Computed values

r2SCAN meta-GGA predicts that a (10-10) slab of hexagonal YSeF (yttrium fluoroselenide) [P6_3/mmc] (film thickness 10.5 Å) has an ionization energy of 6.57 eV.

r2SCAN meta-GGA predicts that a (001) slab of tetragonal Li2O (lithium oxide) [P4_2/mnm] (film thickness 12.2 Å) has an ionization energy of 5.05 eV.

HSE06 hybrid DFT predicts that orthorhombic SiSn(100) surface [Pmna] (H-terminated 8.3 Å slab) has an ionization energy of 4.87 eV.

r2SCAN+D3(BJ) predicts that a 2D slab of monoclinic V2CdBr6 [C2/m] (2L) (remark: not the ground state) has an ionization energy of 5.34 eV.

r2SCAN meta-GGA predicts that the (100) surface of CdSeO4 [Pmn21] (6.6 Å film) has an ionization energy of 8.20 eV.

r2SCAN meta-GGA predicts that trigonal SrZn2F6(11-20) surface [P-31m] (film thickness 8.0 Å) has an ionization energy of 7.97 eV.

HSE06 hybrid DFT gives tetragonal MgIn2Po4(101) surface [I-42m] (film thickness 11.4 Å) an ionization energy of 5.32 eV.

OFR2 predicts that a (001) slab of tetragonal LaSbO4 (lanthanum orthoantimonate) [I4_1/a] (film thickness 11.6 Å) has an ionization energy of 6.99 eV.

DFT (PBEsol) predicts that hexagonal RbZnP(11-20) surface [P6_3/mmc] (film thickness 8.1 Å) has an ionization energy of 3.55 eV.

vdW-DF-cx gives a (110) slab of orthorhombic Sb2OS2 (antimony oxysulfide) [Cmc2_1] (film thickness 3.7 Å) an ionization energy of 5.58 eV.

r2SCAN+D3(BJ) predicts that a (10-10) slab of hexagonal Al2O3 (alumina) [P6_3/mmc] (film thickness 7.8 Å) has an ionization energy of 6.52 eV.

HSEsol predicts that orthorhombic Ba2SeTe(100) surface [Pmmn] (film thickness 11.9 Å) has an ionization energy of 4.36 eV.